Computed values

Crystal & Symmetry & Functional & Remark & E_mix (ref. Sr2H3NO6 and Ba2H3NO6, both P-62m) [meV atom⁻¹] \\
\hline
BaH3NO6Sr & P-6, #174 & PBE+D3(BJ) & doubtful: the cell and its end members may not have kept one structure & 2.961 \\